Compound, Symmetry, Case, Method, Remark, Result
gas-phase reaction SeHBr → Se + HBr, -, -, ωB97M(2)//PBE0-D3(BJ), not checked against measurements, ΔH_rxn at 298 K 159.8 kJ/mol
bare r-SnO2(110) (rutile phase), -, "surface O atom (bonded to 2 Sn, and to Hf of the adsorbate; 0.1 Å below the adsorbate-free surface's top heavy atom; one of 2 alike) beside the adsorbed product of the step HfCl4 → HfCl3* + Cl*, θ = 0.78 nm⁻²", r²SCAN+rVV10, the product may have lower forms, shortest O-Sn bond distance 2.11 Å; longest O-Sn bond distance 2.18 Å; interatomic distance of the O-Hf bond (substrate to adsorbate) 2.03 Å
"disilazane adsorbed on hydroxylated α-Al2O3(0001), with 15.3 bridging OH per nm²", -, "coverage 0.73 per nm², intact", ωB97M-V//r²SCAN+rVV10, not checked against measurements, "E_slab+ads − E_slab − E_ads,free -0.81 eV"
amorphous SiO2 surface with an OH density of 4.1 nm⁻², -, "reaction O-H* + MoO2Cl2 → O-MoO2Cl* + HCl at a full inhibitor layer of trimethoxy(phenyl)silane (bound by SiPh(OMe)3 + H* → SiC8H11O2* + CH4O; 2.1 per nm²), less one molecule per cell,, 1.45 nm² surface unit cell, gas-phase pressure of 10 Pa", transition-state theory on r²SCAN+rVV10, not checked against measurements; one patch of a glass that a learned potential made; the reference layer relaxed to a lower form; the slab has a lower form; with estimated vibrations, log10 k in s⁻¹ for the product desorption step at 400 °C 12.7; decadic logarithm of the reaction probability per incident molecule at 400 °C -3.3
dissociation step *Sc(C2H4)Br2 → *ScBr2 + *C2H4 on the (111) facet of Al3Sc terminated by both Al and Sc, -, -, harmonic transition-state theory on r²SCAN+rVV10//rev-vdW-DF2, the same calculation in rev-vdW-DF2 missed its lab check on barriers, "log10(k1/s⁻¹), forward step, T = 200 °C 7.9; log10(k1/s⁻¹), forward step, T = 300 °C 9.1; log10(k1/s⁻¹), forward step, T = 400 °C 9.9; 300 °C reverse rate constant per site at unit coverages, log10(k/s⁻¹) 9.0"
Ge (Fd-3m) doped with 1.56 at.% substitutional Bi (6.8×10²⁰ cm⁻³), -, "neutral dopants on a regular lattice, r2SCAN cell of the dopant-free crystal, SOC off, L valley used for the CBM", HSE06 on r²SCAN geometries, not checked against measurements, "doped-to-undoped band velocity ratio at the Fermi surface, corrected for supercell band folding 0.98; Fermi-surface spectral weight of the unfolded band 91 %; bismuth admixture in the band at the Fermi energy 6.8 %; projected weight of the undoped band on the atom to be replaced, at the Fermi surface 1.6 %"
wurtzite GaN, P63mc, "N_Ga, M_tot = 0 μ_B at q = 0, M_tot = 1 μ_B at q = -1, metastable state at q = 0", DD-r²SCAN + one-dimensional multiphonon theory with HSE06 coupling, "from an extrapolated curve; other routes probably dominate; depends on where the coupling is taken; such values missed their lab check badly, and real capture can be far faster", "direct multiphonon hole capture cross-section at 300 K, charge state -1 6.6e-19 cm²"
Pca2_1 ZrO2 (110) slab in vacuum (8 cation layers), -, "polar along c, each face carrying 1 NH in place of 1 O per 37 Å²", HSE06 on r²SCAN+rVV10 geometries, not checked against measurements, "E_surf (mean of both faces, relative to the crystal and free NH3 and H2O at 0 K) 2.01 J/m^2; formation energy relative to bulk monoclinic P21/c and gas-phase NH3 and H2O at 0 K 645.6 meV per cation; parent-crystal ΔE vs. bulk monoclinic (P21/c) 62.7 meV per cation; reaction energy relative to the bare film per O replaced by NH, with NH3 consumed and H2O released (negative if favorable) 1.115 eV"
an isolated pair of neutral Li and Ar atoms, -, "lowest electronic state found, relative to the separate atoms", scalar-relativistic LDA, not checked against measurements, V(r = 0.6 Å) 109.3 eV; V(r = 0.7 Å) 72.63 eV; V(r = 0.8 Å) 50.89 eV; V(r = 0.9 Å) 35.85 eV; V(r = 1 Å) 24.81 eV; V(r = 1.1 Å) 16.83 eV
CoCl2 (10-14) surface, -, "ligand transfer Cl* + Zn(C2H5)2 → C2H5* + ZnCl(C2H5), which hands C2H5 to a top Co atom (originally bonded to 5 Cl), in-plane supercell area: 1.49 nm2", HSE06-D3(BJ)//r²SCAN+rVV10, r2SCAN+rVV10 missed its lab check on barriers; a lower path may exist; a spin crossing wasn't calculated; its electronic state is in doubt, reverse reaction barrier with the products still adsorbed -0.41 eV; overall activation barrier including product desorption (maximum energy increase from any state to a subsequent one) 2.61 eV
"InGaZnO4 (amorphous, low density, 5.24 g/cm³)", -, "O atom (neighbours Ga at 1.84 Å (which has 3 O), Zn at 1.89 Å (4 O), Ga at 1.91 Å (4 O); 2.87 Å from the defect) at an O vacancy (charge +1; the missing O was bonded to 2 Ga and 1 Zn; nearest metals Ga at 1.6 Å, Ga at 1.8 Å, Zn at 2.0 Å, Zn at 3.1 Å and Ga at 3.7 Å)", r2SCAN, a learned potential made the glass; this form is never the stable one in HSE06, integrated s spin density within the atom's PAW sphere 0.006 electrons; p-projected spin density integrated over the atomic PAW sphere 0.058 electrons
the gas-phase ligand exchange NbF5 + Al(CH3)3 → Nb(CH3)F4 + Al(CH3)2F, -, -, transition-state theory with Eckart tunneling on ωB97M-V//ωB97X-D3(BJ), "not checked against measurements; in ωB97M-V at 300 °C it's limited by collisions, so only an upper bound; overstated, as the saddle lies below the reactants", base-10 logarithm of the high-pressure-limit probability of reaction per collision at 100 °C 0.0; base-10 logarithm of the high-pressure-limit probability of reaction per collision at 200 °C 0.0; base-10 logarithm of the high-pressure-limit probability of reaction per collision at 300 °C 0.0; base-10 logarithm of the high-pressure-limit probability of reaction per collision at 400 °C -0.1
aqueous cleavage of the Sb-O bond of Sb(OH)2-OSb(OH)2 (a cluster model of the native oxide of a III-V compound of Sb) by F⁻, -, "extra explicit waters: 3, etchant: 1 M, mechanism: associative", r²SCAN-D4/SMD//B3LYP-D4, "this method missed its lab check; no saddle was found, so a constrained structure stands in for it; in ωB97M-V/SMD it lies below a neighboring minimum, so is no barrier from that side", ΔG(isolated reactants → Sb–O cleavage TS4) at 25 °C 41.4 kJ/mol
Pd2Si, P-62m, 0.2 at% Si above stoichiometry, RPBE + transition-state theory with r²SCAN vibrations, "the same calculation in r2SCAN missed its lab check on diffusion in compounds; a lower path may exist; the crystal distorts easily, so it may depend on the cell", "Ea(Si, ⊥ c, 300 °C) for net transport, non-tracer 2.12 eV"
reaction Ir(CH2CHCHCH2)Cp(g) + N2H4(g) → Ir(s) + 9/2 C2H2(g) + 3 H2(g) + N2(g), -, -, rev-vdW-DF2, "this method missed its lab check, putting depositions too far uphill", "ΔE_rxn (electronic) 8.65 eV; free energy of reaction, ΔGr, at 200 °C and a partial pressure of 1 bar for each gas 2.93 eV; free energy of reaction, ΔGr, at 300 °C and a partial pressure of 1 bar for each gas 1.96 eV; free energy of reaction, ΔGr, at 400 °C and a partial pressure of 1 bar for each gas 0.97 eV"
amorphous Si3N4 surface with 4.3 NH2 nm⁻² and 4.3 NH nm⁻², -, "reaction Hf(NEtMe)4 → HfC12H32N4* (in which the surface's N-Si bond parts; Hf(NEtMe)4 = tetrakis(ethylmethylamido)hafnium), 2.33 nm² periodic slab model", r²SCAN+rVV10, one patch of a glass that a learned potential made; other bonds change too; the slab has a lower form, N–Si separation at the saddle point for the bond that forms 2.49 Å; N–Si separation at the saddle point for the bond that breaks 2.32 Å; lower bound on the saddle-point imaginary frequency 225 cm^-1
(0001)-oriented wurtzite GaN between short-circuited silicon-terminated NiSi2(111) electrodes, -, "8-cation-layer film, CaF2-type NiSi2 strained to the film lattice, abrupt monodomain model", PBEsol with a finer k-mesh on r²SCAN+rVV10 geometries, "the same calculation in HSE06 missed its lab check; carriers spilled into the film in r2SCAN+rVV10, so barriers and fields reflect a pinned band edge, not the interface; in GaN, electron barriers came out too high and hole barriers too low", Schottky barrier for electrons ΦBn (P away from the contact) -0.34 eV; electron Schottky barrier height with polarization pointing toward the interface 0.63 eV; hole SBH at the interface on the tail side of the polarization vector 2.23 eV; hole SBH at the interface on the head side of the polarization vector 1.26 eV
OH-terminated amorphous HfO2 (6.7 OH nm⁻²), -, "Si atom (bonded to 4 Cl, and to 2 O of the surface) of intact adsorbed SiCl4, θ = 0.84 nm⁻²", r²SCAN on r²SCAN+rVV10 geometries, "one small patch, and a learned potential made the glass; at best metastable, as a reacted form is lower", "ground-state QTAIM charge of Si 2.98 e; Q_Bader of Si (final state, incl. core-hole charge) 2.43 e; screening electrons gained by the adsorbate with the core hole (Bader count, which overstates charge transfer) 0.37"
gaseous Re(OH)4, -, name: tetrahydroxorhenium, ωB97M-V//ωB97X-D3(BJ), -, spin multiplicity of the lowest electronic state 2
oxidation of the Ge–Si bond in the SiGe cluster model Ge(SiH3)(OH)2-SiH3 by ClO⁻ in water, -, "3 additional explicit water molecules, 1 M etchant, single-step oxidation, alternative to the lowest pathway found", ωB97M-V/C-PCM//B3LYP-D4, this method missed its lab check; ωB97M-V's barriers for Ge and SiGe are far above those from measured etch rates, Gibbs free energy barrier at 25 °C (largest rise from the reactants or any preceding minimum) 45.0 kJ/mol
splitting of adsorbed Al(CH3CH(CH2)CH3)2Cl into surface-bound Al(CH3CH(CH2)CH3)2 and one chlorine adatom on the aluminum-terminated (110) face of Al3Ta, -, -, optB88-vdW//rev-vdW-DF2, this method puts whole depositions too far uphill; a pose with a barely broken bond is lower, reaction energy with each species adsorbed separately 0.36 eV
Ni(111)/wz-GaN(0001)/Ni(111) heterostructure under short-circuit conditions, -, "8-cation-layer monodomain film, abrupt interfaces, face-centered cubic nickel strained to match, polarization pointing from the first layer to the last", r²SCAN+rVV10, not checked against measurements, out-of-plane polar cation–anion displacement in cation layer 7 0.64 Å; out-of-plane polar cation–anion displacement in cation layer 8 0.70 Å
amorphous In-Ga-Zn oxide (In:Ga:Zn = 2:2:1), -, "O atom (bonded to 2 In and 1 Zn at 1.89 to 2.17 Å), defect-free, quenched sample 6", HSE06 on r²SCAN geometries, such values missed their lab check; a learned potential made the glass, C_Q(¹⁷O) 3.68 MHz
"H/Si(110) surface, H-covered everywhere but the reaction site", -, "reaction H2S(g) → SH* + H* (dissociative adsorption) at two bonded surface atoms (bare Si and bare Si), 1.25 nm² simulation cell", HSE06-D3(BJ)//r²SCAN+rVV10, r2SCAN+rVV10 missed its lab check on barriers, Ea (relative to the adsorbed state) 0.20 eV; TS energy vs. separated reactants -0.77 eV; activation energy of the reverse reaction 2.03 eV